DFT results

compound  symmetry  theory  remark  result
cubic perovskite RbTaO3  -  r²SCAN  -  mean electronic relative permittivity 5.153; long-wavelength refractive index (mean over directions) 2.270; birefringence (extraordinary less ordinary index) 0.000
CsSnGaF6  P1, No. 1  PBEsol  doubtful  hole mass (harmonic mean over directions) 2.457 m_e